- Si(001)-(2×1):H surface (termination intact outside the sites involved), band of the twist of GeH2 bonded to two Si (mixed with the wag of GeH2 bonded to two Si; one mode per cell) at the reacting site before the step Cl* + H* → HCl(g) (with one atom from each of two neighbouring top atoms that aren't dimerised (SiH-Cl and GeH-H); each site atom also has an outer H), A_cell = 2.4 nm²: r2SCAN+rVV10 (remark: not checked against measurements; this method's intensities are noisy on Si and Ge, and weak ones by twofold or more) integrated IR absorption intensity per cell, polarised along the surface normal 0.0 km/mol
- (101)-oriented alpha-cristobalite SiO2 with 4.9 Q3 Si-OH surface sites per nm², band of the bend of OH bonded to Hf and Si (one mode per cell) at the reacting site after the step Hf-O-H* + SiCl4 → Hf-O-SiCl3* + HCl (earlier: HfCl4 binds at O-H and loses Cl as HCl, then H2O replaces the grafted group's Cl with OH, releasing HCl (three times)), A_cell = 1.6 nm²: DFT (PBEsol) (remark: not checked against measurements; a dipole slope is far from the other methods'; the product may have lower forms) integrated IR absorption intensity per cell, polarised along the surface normal 16 km/mol
- NH2/NH-terminated β-Si3N4(0001) (6.0 NH2 nm⁻², 6.0 NH nm⁻²), band of the N-H stretch of hydrogen-bonded NH2 bonded to two Si (2 modes per cell) at the reacting site after the step N-MoF5* + N2H4 → N-MoF4(NHNH2)* + HF (earlier: MoF6 binds at N-H and loses F as HF; one surface proton had also moved), A_cell = 1.5 nm²: r2SCAN+rVV10 (remark: not checked against measurements; the product may have lower forms) integrated IR absorption intensity per cell, polarised along the surface normal 130 km/mol